First-principles data

Within a fit to the RPA's screening (on r2SCAN's bands), Cs₂SnTe₄ [#5] is found to have a screening parameter μ of 1.06 Å⁻¹. ferroelectric LiNbO3 [R3c] was studied in a fit to the RPA's screening (on r2SCAN's bands), where its screening parameter μ equals 1.40 Å⁻¹. Within a fit to the RPA's screening (on r2SCAN's bands), ZnO [P42/mnm] is found to have a screening parameter μ of 1.37 Å⁻¹. cubic spinel zinc orthogermanate [#227] was studied in a fit to the RPA's screening (on r2SCAN's bands), where its screening parameter μ equals 1.48 Å⁻¹. InGa2AlSb4 [P-42m] was studied in a fit to the RPA's screening (on r2SCAN's bands), where its screening parameter μ equals 1.14 Å⁻¹. KGaTe₂ [#140] was studied in a fit to the RPA's screening (on r2SCAN's bands), where its screening parameter μ equals 1.15 Å⁻¹. Within a fit to the RPA's screening (on r2SCAN's bands), TlYS₂ [#166] is found to have a screening parameter μ of 1.24 Å⁻¹. HgAu2O4 [I41/a] was studied in a fit to the RPA's screening (on r2SCAN's bands), where its screening parameter μ equals 1.41 Å⁻¹.